Calculated properties

## amorphous Al2O3 with 7.2 OH/nm², MoOF4 adsorbed on a full inhibitor layer of aniline (bound by aniline + OH* → C6H6N* + H2O; 4.5 per nm²), less one molecule per cell,, A = 1.11 nm² per cell
transition-state theory on rev-vdW-DF2//r2SCAN+rVV10 results
remark: not checked against measurements; one patch of a glass that a learned potential made; the adsorbed precursor has a lower state, perhaps behind a barrier; the slab has a lower form; with estimated vibrations
activation energy for molecular desorption from the Arrhenius equation at 400 °C: 0.81 eV
common logarithm of k_des in s⁻¹ for the molecularly adsorbed species leaving intact at 250 °C: 10.2
common logarithm of k_des in s⁻¹ for the molecularly adsorbed species leaving intact at 400 °C: 12.0
common logarithm of k_des in s⁻¹ for the molecularly adsorbed species leaving intact at 550 °C: 13.1

## CH3C(CH3)NH(ads) → CH3C(CH3)N(ads) + H(ads) on Al-terminated Al3Ta(110)
harmonic transition-state theory on RPBE//rev-vdW-DF2 results
remark: a structure isn't fully relaxed; the program warned about an electronic state
log10 of the forward rate constant in s⁻¹ at 200 °C: 1.7
log10 of the forward rate constant in s⁻¹ at 300 °C: 3.7
log10 of the forward rate constant in s⁻¹ at 400 °C: 5.1
log10 of the reaction probability per incident gas molecule at 300 °C: -8.0

## amorphous SiO2 with 4.1 OH/nm², reaction [C2H3O2]* + Mo(CO)6 → [C2H3O2]Mo(CO)5* + CO at a full inhibitor layer of acetic acid (bound by AcOH + OH* → C2H3O2* + H2O; 3.4 per nm²), less one molecule per cell,, A = 1.45 nm² per cell
rev-vdW-DF2//r2SCAN+rVV10 results
remark: not checked against measurements; one patch of a glass that a learned potential made; the slab has a lower form
ΔE_TS (vs. separated reactants): 0.91 eV
activation energy from the adsorbed state: 1.42 eV
energy of the adsorbed products relative to the separated reactants: 0.36 eV
reaction energy between isolated reactants and isolated products: 0.53 eV

## MeSH adsorbed on bare Si(100), with buckled dimers (p(2×2)), coverage 0.85 per nm², intact
ωB97M-V//r2SCAN+rVV10 results
remark: the same calculation in r2SCAN+rVV10 missed its lab check; at best metastable, as a reacted form is lower in r2SCAN+rVV10
electronic adsorption energy ΔE_ads, exothermic negative: -1.31 eV

## MeOH adsorbed on β-Si3N4(0001) with 6.0 NH2 and 6.0 NH per nm², coverage 0.67 per nm², intact
ωB97M-V//r2SCAN+rVV10 results
remark: not checked against measurements
electronic adsorption energy ΔE_ads, exothermic negative: -0.50 eV

## S⁻ + TaS⁺ ion-pair channel of gas-phase TaS2 under electron impact
CCSD(T)//ωB97X-D3(BJ) results
remark: not checked against measurements; a ground state's spin is unsure
thermodynamic threshold (T = 0 K): 10.69 eV

## single F atom adsorbed on the bcc Mo(111) surface in each periodic cell, periodic surface cell of 155 Å²
LAK + Boltzmann transport results
remark: the same calculation in r2SCAN missed its lab check
diffuse scattering fraction 1 - p (0 for specular scattering): 0.946
surface-scattering contribution to the resistivity–thickness product per surface, thick-film limit: 11.25 μΩ cm nm
diffuse surface scattering cross section per defect: -0.3 Å²
excess ρ·t over the clean surface for a normalized defect density of 1 nm⁻²: -0.04 μΩ cm nm

## isolated neutral Mn–Ga atom pair, spin-polarized (unrestricted), lowest state found
scalar-relativistic r2SCAN results
⟨S²⟩ at 0.6 Å: 0.00
⟨S²⟩ at 0.7 Å: 0.00
⟨S²⟩ at 0.8 Å: 0.00
⟨S²⟩ at 0.9 Å: 0.00
⟨S²⟩ at 1 Å: 0.00
⟨S²⟩ at 1.1 Å: 2.07

## non-crystalline InGaZnO4 formed by cooling at 3 kelvin per picosecond, O atom (bonded to 1 In, 1 Ga and 1 Zn at 1.83 to 2.06 Å), melt-quench model no. 5, without defects
r2SCAN with semicore states results
remark: such values missed their lab check; a learned potential made the glass
¹⁷O quadrupole coupling constant (C_Q): 5.02 MHz

## the gas-phase reaction GeMe4 + HF → GeMe3F + CH4
ωB97M(2)//PBE0-D3(BJ) results
remark: not checked against measurements; the barrier from the reactants' complex may be much higher
enthalpy of activation, ΔH‡, at T = 298 K for a single step, with separated reactants as the zero of enthalpy: 149.0 kJ mol⁻¹

## amorphous ternary oxide containing indium and zinc in a mole ratio of 1 to 1, O atom (bonded to 4 Zn; 3.71 Å from the defect) at an O vacancy holding one H (charge -1; as H on metal; the missing O was bonded to 3 In and 1 Zn; nearest metals In at 1.7 Å, In at 2.3 Å, In at 2.5 Å, In at 2.5 Å and Zn at 3.5 Å)
r2SCAN meta-GGA results
remark: not checked against measurements; a learned potential made the glass; it may ionize in a larger cell; metals trap two of the electrons, and in HSE06 such forms are almost never as stable as charge +1; without the cell's charged background, about 0.2 eV higher per unit of positive charge; with the core hole its sign may differ
O 1s binding energy shift without final-state effects, relative to the O average in the defect-free film: -0.61 eV
change in the atom's initial-state O 1s binding energy on introducing the defect: -0.36 eV

## bilayer of a-HfO2 on top of a-InGaZn4O7, O atom (bonded to 2 Ga at 1.87 to 1.94 Å and 2 Zn at 2.09 to 2.21 Å; 5.1 Å into the amorphous InGaZn4O7 from the interface) in a stack
HSE06 ΔSCF results
remark: atoms' shifts narrowly missed their lab check; one small model of the interface
O 1s core-level shift with respect to the mean binding energy in the a-InGaZn4O7 interior: 1.18 eV

## cubic nickel monoaluminide [Pm-3m], Mg substituting for Ni at the (112) antiphase boundary, fault vector 1/2[11-1]
RPBE on r2SCAN geometries results
remark: not checked against measurements
ΔE_seg (site adjacent to the fault plane, nearest position, negative = segregation favored): -0.897 eV

## HfB2 [P6/mmm], Ru migration by the interstitial mechanism
r2SCAN meta-GGA results
remark: not checked against measurements; may not be converged with the cell's size
solution energy at the highest saddle point, relative to bulk Ru: 12.15 eV

## isolated neutral Mg–Cs atom pair, lowest-energy state found, with respect to the isolated atoms
scalar-relativistic CCSD(T) results
remark: not checked against measurements
V(r = 3 Å): 0.798 eV
V(r = 3.25 Å): 0.408 eV
V(r = 3.5 Å): 0.178 eV
V(r = 3.75 Å): 0.052 eV

## a single Sn adatom on bare MgO(100), unreacted with the surface
DFT (PBEsol) results
remark: the same calculation in r2SCAN+rVV10 missed its lab check; the program warned about an electronic state
E_b = E_slab + E_atom − E_slab+atom: 1.40 eV

## adsorbed layer of Mo atoms on Si-terminated Mo3Si(110), in-plane cell area 1.35 nm²
r2SCAN+rVV10//rev-vdW-DF2 results
remark: not checked against measurements; at best metastable in rev-vdW-DF2
average formation energy per adsorbate at a coverage of 18.5 nm⁻², relative to bulk Mo: 0.49 eV

## the reaction SiH2OH* → SiHOH* + H* on Si-terminated Mo5Si3(110)
rev-vdW-DF2 results
stretched Si-H bond length in the TS geometry (bond breaking): 1.86 angstrom
transition-state imaginary-mode wavenumber with immobile slab atoms, sign dropped: 180 1/cm
Bader charge on the adsorbate in the transition state (net): -0.08 e
change in forward activation energy on including zero-point energy: -0.07 eV

## ethylenediamine-assisted Ge–Si hydrolysis step in the aqueous etching of SiGe (modeled by the GeH2(SiH3)-SiH3 cluster), 3 additional explicit water molecules, 1 M etchant, direct pathway without adduct formation
r2SCAN-D4/SMD//B3LYP-D4 results
remark: this method missed its lab check
free energy of the pre-reaction complex with respect to the isolated reactants at 25 °C: 23.6 kJ mol⁻¹
free energy at 25 °C of the bond-cleaved intermediate with a new group on the centre, relative to the isolated reactants: 131.7 kJ mol⁻¹
relative Gibbs energy of TS2 (hydrogen transfer, 25 °C, separated reactants as zero): 125.5 kJ mol⁻¹
relative Gibbs energy of the post-reaction complex (25 °C, separated reactants as zero): 36.4 kJ mol⁻¹

## gas-phase reaction CoCp(CO)2 + H2O → Co(OH)(CO)2 + CpH
ωB97M(2)//PBE0-D3(BJ) results
remark: not checked against measurements; far from the other functionals; a ground state's spin is unsure
ΔrH(298 K): 339.4 kJ mol⁻¹

## magnesium-doped HfO2 in the polar Pca2_1 phase, Mg on 3.12% of cation sites with compensating V_O on 1.56% of O sites, (001) film with ε_xx = ε_yy = -2% in the film plane, one quasirandom Hf31MgO63 supercell, monodomain, index 1 for the long axis, index 3 for the polarization direction relative to fluorite
r2SCAN meta-GGA results
remark: not checked against measurements
elastic constant C44: 94 GPa
elastic constant C55: 98 GPa
elastic constant C66: 143 GPa

## gaseous TaCl4⁺, singlet, cation of: tantalum tetrachloride
ωB97X-D3(BJ) results
Hirshfeld charge of the tantalum atom: 0.76 e
Hirshfeld (stockholder) charge of each Cl atom: 0.06 e

## 4H-SiC [P63mc], Y on C's site, on the 2a site with 4 Si neighbours at a mean 1.89 Å
r2SCAN with HSE06 band edges results
remark: a charge may not be stable; an unsure finite-size correction; less sure for a partly filled d or f shell; the host's gap may be too narrow; this method missed its lab check
(+5/+4) defect level above the top of the valence band: 0.03 eV
(+5/+4) defect level below the bottom of the conduction band: 3.10 eV

## Ge(110) with a monolayer of H (one on each outermost Ge atom), etch step (*Ge)(*GeH)2GeH + HF(g) + NH3(g) → (*Ge)(*GeH)2GeF + H2(g) + NH3(g) (HF replacing H, with NH3 as the proton's relay), simulation cell of 1.36 nm²
r2SCAN+rVV10 results
remark: its k-points omit Γ, so the gap may be too wide
HOMO level of the slab before the etch step (E_vac = 0): -4.97 eV
LUMO level of the slab before the etch step (E_vac = 0): -2.84 eV
position of the slab's highest occupied electronic level after the step and loss of any gaseous product (vacuum level set to zero): -5.18 eV

## Ta(CH3)3Cl2* + SiH3* → Ta(CH3)3Cl* + SiH3Cl* on TaSi2(10-12) (Si termination)
r2SCAN+rVV10//rev-vdW-DF2 results
remark: this method puts whole depositions too far uphill
reaction energy with each species adsorbed separately: 0.38 eV

## L12 ZrRh3 [Pm-3m], r2SCAN structure
PBEsol + Boltzmann transport with a constant mean free path results
remark: not checked against measurements
transverse orbital magnetoresistance Δρ/ρ at Bλ = 100 T nm (averaged over three axes): 0.51 %
transverse orbital magnetoresistance Δρ/ρ at Bλ = 1000 T nm (averaged over three axes): 19 %
orbital LMR at B × MFP = 100 T nm (mean of three axes): 0.19 %
orbital LMR at B × MFP = 1000 T nm (mean of three axes): 3.7 %

## insertion reaction AlCl3 + SiCl2 → Al(SiCl3)Cl2 in the gas phase
collision-limit rate theory on ωB97M-V//ωB97X-D3(BJ) results
remark: this method missed its lab check on rates; no saddle was found, and the real rate may be far lower; may be far slower at low pressure
log₁₀ of an upper limit to the reaction efficiency per collision at 400 °C in the high-pressure limit: -0.1

## bare Pt(111) versus amorphous SiO2 with 4.1 OH per nm², initial uptake of trichloro(cyclopentadienyl)hafnium with no inhibitor, precursor at 10 Pa
transition-state theory on rev-vdW-DF2//r2SCAN+rVV10 (no better than guessing on published processes) results
remark: this method missed its lab check on sticking probabilities; first steps on ideal surfaces, not a film's selectivity; one patch of a glass that a learned potential made; the slab has a lower form; this approach missed its lab check on selectivity; uptake on Pt(111) may be too high; uptake on SiO2 may be too low
decadic logarithm of the uptake rate ratio r(Pt(111))/r(SiO2) at 150 °C: 2.3
decadic logarithm of the uptake rate ratio r(Pt(111))/r(SiO2) at 250 °C: 3.0
decadic logarithm of the uptake rate ratio r(Pt(111))/r(SiO2) at 350 °C: 3.3

## reaction Ru(CH2CHCHCH2)(PhEt)(g) + 8 CH3OH(g) → Ru(s) + 8 CO(g) + 12 CH4(g), PhEt: ethylbenzene
optB88-vdW//rev-vdW-DF2 results
remark: this method missed its lab check, putting depositions too far uphill
reaction energy from total electronic energies: -1.18 eV
free energy of reaction, ΔG_r, at 200 °C and a partial pressure of 1 bar for each gas: -9.69 eV
free energy of reaction, ΔG_r, at 300 °C and a partial pressure of 1 bar for each gas: -11.21 eV
free energy of reaction, ΔG_r, at 400 °C and a partial pressure of 1 bar for each gas: -12.71 eV

## antipolar orthorhombic (Pbca) HfO2 with La on 12.5% of the cation sites, Ce on 6.25% of the cation sites and compensating vacancies on 3.12% of the O sites, stress-free, one quasi-random Hf26La4Ce2O62 cell
r2SCAN+rVV10 results
mean Bader charge on La atoms: 2.15 e
mean Bader charge on Hf atoms: 2.72 e
mean Bader charge on Ce atoms: 2.40 e
mean Bader charge on O atoms: -1.36 e

## vacant O site with 2 additional H near the a-SiO2/a-InGaZnO4 interface (model #2), depth in a-InGaZnO4 = 1.2 Å, relative to interface 1
HSE06 hybrid DFT results
remark: one site in one model; a metastable level; the passivant doesn't stay bonded at the defect; includes a wider rearrangement of the stack; this method missed its lab check
+3/+2 trap level above the valence band edge of amorphous InGaZnO4: 1.23 eV

## C-type yttria, pair made of a substitutional nitrogen impurity at the oxygen site and hydrogen at an interstitial site, charge 0, atom: Y with 5 O at 2.26 to 2.30 Å, 1 N at 2.31 Å and 1 H at 2.35 Å, 2.3 Å from the defect
r2SCAN ΔSCF results
remark: such values missed their lab check, which had only other elements
Y 3d binding energy shift with respect to the corresponding site in the pristine bulk: -0.26 eV
Y 3d core-level shift with respect to the site-averaged pristine bulk value: -0.29 eV
initial-state Y 3d binding-energy shift with respect to the corresponding site in the pristine crystal: -0.18 eV
ΔE_B(Y 3d) due to final-state effects (vs. the same site in the pristine host): -0.08 eV